First-principles data

GePH2 in C2 by DFT (r2SCAN) -> net moment 0.00 μB per atom